DFT results

Compound	System	Theory	Remark	Result
amorphous In-Ga-Zn oxide (In:Ga:Zn = 1:4:1)	O atom (bonded to 1 In and 2 Ga at 1.84 to 2.14 Å), defect-free, quenched sample 4	HSE06 on r2SCAN geometries	such values missed their lab check; a learned potential made the glass	quadrupole coupling C_Q of ¹⁷O 3.39 MHz
amorphous 1:3:6 indium-gallium-zinc oxide	O atom (neighbours Ga at 1.77 Å (which has 4 O), Ga at 1.91 Å (4 O), Zn at 2.07 Å (4 O); 2.45 Å from the defect) at interstitial H (charge -1; as H on metal; nearest metals Zn at 1.7 Å, Ga at 1.7 Å, Zn at 2.5 Å, Zn at 2.9 Å and Zn at 3.1 Å)	LAK on r2SCAN geometries	such values missed their lab check; a learned potential made the glass; usually not the lowest form at this charge; the sign means little, as η is near 1	quadrupole coupling C_Q of ¹⁷O -3.99 MHz; field-gradient asymmetry η 0.87